Formula & Symmetry & Case & Theory & Result \\
\hline
Pt₃S₂Se₄ & C2/m, no. 12 & two-dimensional (2D) nanosheet, layer count 2 & PBE0 & theoretical E_gap 1.54 eV \\
AsF₅ & I4/m, no. 87 & - & PBE+D3(BJ) & mean high-frequency relative permittivity 2.155; long-wavelength index of refraction (isotropic average) 1.468; extraordinary minus ordinary refractive index 0.091 \\